Calculated properties

In the lab, NaCl (Fm-3m) shows a surface energy of 0.3 J/m² (experimental). DFT-PBE gives the (110) surface of rock-salt NaCl (space group Fm-3m) (11.9 Å film) (remark: doubtful: it includes the strain energy of another functional's geometry) a surface energy σ of 0.33 J m⁻².
PBE+D4 predicts that the (001) surface of LiAg (space group I41/amd) (6.0 Å film) (remark: doubtful: it includes the strain energy of another functional's geometry) has a surface energy σ of 0.91 J m⁻².
DFT (r2SCAN) predicts that the (11-20) surface plane of ordered Zr0.5Ti0.5N (space group R-3m) (6.2 Å thick layer) has a surface energy σ of 2.83 J m⁻².
MACE-MPA-0 (machine-learned potential) gives the (001) surface plane of Mo2CoS4 (space group C2/m) (10.8 Å thick layer) a surface energy σ of 1.59 J m⁻².
WC predicts that the (010) surface of MnP-type PdSi (space group Pnma) (6.9 Å film) (remark: doubtful: it includes the strain energy of another functional's geometry) has a surface energy σ of 1.50 J m⁻².
DFT (r2SCAN) predicts that the (11-20) surface plane of Pt2NiCuAl5 (space group P3m1) (4.0 Å thick layer) (remark: doubtful: it includes the strain energy of another functional's geometry) has a surface energy σ of 1.41 J m⁻².
DFT-PBEsol gives the (11-20) surface plane of Cu2AsBr (space group P3m1) (3.5 Å thick layer) a surface energy σ of 0.30 J m⁻².
MACE-MPA-0 (machine-learned potential) predicts that the (110) surface of PbGe (space group F-43m) (9.1 Å film) has a surface energy σ of 0.42 J m⁻².
DFT (r2SCAN) gives the (100) surface plane of YFe2Si2 (space group I4/mmm) (9.8 Å thick layer) (remark: doubtful: it includes the strain energy of another functional's geometry) a surface energy σ of 2.56 J m⁻².
PET-OMat-S (machine-learned potential) predicts that the (001) surface of B20 MnSi (space group P213) (4.5 Å film) has a surface energy σ of 2.02 J m⁻².
SevenNet-l3i5 (machine-learned potential) gives the (10-10) surface plane of wurtzite cadmium(II) telluride (4.0 Å thick layer) a surface energy σ of 0.14 J m⁻².
SevenNet-l3i5 (machine-learned potential) predicts that the (010) surface plane of M-type lutetium orthotantalate (space group C2/c) (10.9 Å thick layer) has a surface energy σ of 1.29 J m⁻².
MACE-MPA-0 (machine-learned potential) predicts that the (010) surface plane of ordered Sc0.25Ga0.25Al0.5N (space group Cm) (8.1 Å thick layer) has a surface energy σ of 1.54 J m⁻².
DFT-PBE gives the (111) surface of NaTl-type LiZn (space group Fd-3m) (3.6 Å film) a surface energy σ of 0.56 J m⁻².
In experiments on SiO2 (quartz, P3121), the mean surface energy is 0.78 J/m² (powder). Vashishta (force field) predicts that the (0001) surface plane of alpha-quartz silicon(IV) oxide (space group P3_221) (11.0 Å thick layer) has a surface energy σ of 0.35 J m⁻².
DFT-PBE gives the (100) surface plane of ordered Hf0.5Zr0.5O2 (space group Pmmn) (3.6 Å thick layer) (remark: doubtful: it includes the strain energy of another functional's geometry) a surface energy σ of 0.88 J m⁻².
DFT (LDA) predicts that the (11-20) surface of Al2GaP2As (space group P3m1) (5.9 Å film) has a surface energy σ of 1.03 J m⁻².
DFT (r2SCAN) gives the (010) surface plane of CrTaN2 (space group Cm) (4.1 Å thick layer) (remark: not the ground state; doubtful: it includes the strain energy of another functional's geometry) a surface energy σ of 1.74 J m⁻².
Experimentally, Ag (Fm-3m) has a mean surface energy of 1.14 J/m² (crystal-vapour). DFT-PBEsol predicts that the (110) surface plane of metallic silver (Ag) (8.6 Å thick layer) has a surface energy σ of 1.21 J m⁻².
DFT-PBE predicts that the (0001) surface plane of Ag3Cd (space group P6_3/mmc) (7.1 Å thick layer) (remark: doubtful: it includes the strain energy of another functional's geometry) has a surface energy σ of 0.61 J m⁻².
PET-MAD-S 1.6 (machine-learned potential) predicts that the (100) surface plane of ordered Ge0.5SiSn0.5C (space group I-4m2) (6.9 Å thick layer) has a surface energy σ of 1.47 J m⁻².
PET-OMat-S (machine-learned potential) predicts that the (11-20) surface of Pb3CdS4 (space group R-3m) (10.4 Å film) has a surface energy σ of 0.32 J m⁻².
optB86b-vdW predicts that the (001) surface plane of B19 WIr (space group Pmma) (19.4 Å thick layer) (remark: doubtful: it includes the strain energy of another functional's geometry) has a surface energy σ of 2.90 J m⁻².
MACE-MPA-0 (machine-learned potential) gives the (10-10) surface plane of HfTi2N3 (space group P-3m1) (7.9 Å thick layer) a surface energy σ of 2.53 J m⁻².